Simulation summary

1. O-covered Mo(110) (0.50 ML, threefold sites, 2×1), C atom (in C4H10Ga; bonded to 3 H and C; one of 2 alike) of reacted GaEt3 (split into C4H10Ga (on O) and C2H5 (on Mo)), adsorbate coverage of 0.89 per nm²: RPBE ΔSCF on r2SCAN+rVV10 geometries (remark: not checked against measurements; other products may be lower; the hole is probably overscreened in this small cell) core-level C 1s binding-energy shift (relative to C bonded to 3 H and C in gaseous GaEt3, after adding the adsorbate-free surface's work function) -0.38 eV
2. nitrided SiO2 on the polar faces of 4H-SiC, C atom (bonded to 1 H at 1.10 Å and 3 Si at 1.92 to 2.15 Å; 2.2 Å from the defect's centre; 0.9 Å into the amorphous SiO2 from the interface at the Si face (0001) of 4H-SiC) at an O vacancy (charge +2; 2.0 Å into the amorphous SiO2 from the interface at the Si face (0001) of 4H-SiC) in a stack: r2SCAN ΔSCF on HSE06 geometries (remark: atoms' shifts narrowly missed their lab check; one small model of the interface; atoms move off their sites; includes this model's interface dipole) core-level C 1s binding-energy shift (relative to the mean line inside the 4H-SiC without the defect) 1.38 eV
3. amorphous Al₂O₃ bearing 7.2 OH groups per square nanometer, C atom (in C10H31N5Ta; bonded to 3 H and N; one of 10 alike) of reacted Ta(NMe2)5 (turned into C10H31N5Ta (with H from the slab, on O)), adsorbate coverage of 0.45 per nm²: PBEsol ΔSCF on r2SCAN+rVV10 geometries (remark: not checked against measurements; one small patch, and a learned potential made the glass; the surface is metastable, as it has a lower form; other products may be lower) core-level C 1s binding-energy shift (relative to C bonded to 3 H and N in gaseous Ta(NMe2)5) 0.02 eV
4. clean monoclinic HfO₂(1̄11) surface, C atom (bonded to 3 H and O) of intact adsorbed MeOH, adsorbate coverage of 0.76 per nm²: HSE06 ΔSCF on r2SCAN+rVV10 geometries (remark: not checked against measurements) core-level C 1s binding-energy shift (relative to C bonded to 3 H and O in gaseous MeOH) -0.66 eV
5. clean Ru(0001) surface, C atom (bonded to 2 H and 2 C; one of 2 alike) of intact adsorbed BuNH2, adsorbate coverage of 0.99 per nm²: r2SCAN ΔSCF on r2SCAN+rVV10 geometries (remark: not checked against measurements) core-level C 1s binding-energy shift (relative to C bonded to 2 H and 2 C in gaseous BuNH2, 1.52 and 1.52 Å from its heavy neighbours, after adding the adsorbate-free surface's work function) -0.71 eV, initial-state part of the C 1s shift (relative to C bonded to 2 H and 2 C in gaseous BuNH2, 1.52 and 1.52 Å from its heavy neighbours, after adding the adsorbate-free surface's work function) 1.50 eV, final-state (screening) part of the C 1s shift (relative to C bonded to 2 H and 2 C in gaseous BuNH2, 1.52 and 1.52 Å from its heavy neighbours, after adding the adsorbate-free surface's work function) -2.21 eV
6. clean (100) surface of TiN, C atom (bonded to 3 C) of intact adsorbed Pt(MeCp)Me3, adsorbate coverage of 0.86 per nm²: RPBE ΔSCF on r2SCAN+rVV10 geometries (remark: not checked against measurements; partly dissociated, with a bond stretched by over 18%) core-level C 1s binding-energy shift (relative to C bonded to 3 C and Pt in gaseous Pt(MeCp)Me3, after adding the adsorbate-free surface's work function) -3.10 eV
7. bare cubic TaN(100), distorted, C atom (in C3H10NSi; bonded to 3 H and Si; one of 2 alike) of reacted SiMe3(NHSiMe3) (split into C3H10NSi (on Ta) and C3H9Si (on Ta)), coverage 0.65 per nm²: r2SCAN ΔSCF on r2SCAN+rVV10 geometries (remark: not checked against measurements; the thin slab distorts; the surface is metastable, as it has a lower form; the slab is probably too thin, so it may be 0.4 eV off; other products may be lower; the hole is probably overscreened in this small cell; a charge-transfer final state, so the main line may lie higher) core-level C 1s binding-energy shift (relative to C bonded to 3 H and Si in gaseous SiMe3(NHSiMe3), after adding the adsorbate-free surface's work function) -1.06 eV, final-state (screening) part of the C 1s shift (relative to C bonded to 3 H and Si in gaseous SiMe3(NHSiMe3), after adding the adsorbate-free surface's work function) -1.22 eV
8. α-cristobalite SiO₂(101) slab with single (Q3) silanols at a coverage of 4.9 nm⁻², C atom (in C7H12HfNO2; bonded to H, 2 C and Hf; one of 5 alike) of the adsorbed product of the step O-Hf(C5H5)(NMe2)2* + H2O2 → O-Hf(C5H5)(NMe2)(OOH)* + HNMe2 (earlier: HfCp(NMe2)3 binds at O-H and loses NMe2 as HNMe2), adsorbate coverage of 0.61 per nm²: HSE06 ΔSCF on r2SCAN+rVV10 geometries (remark: not checked against measurements; the product may have lower forms) core-level C 1s binding-energy shift (relative to C bonded to H, 2 C and Hf in gaseous HfCp(NMe2)3) 0.07 eV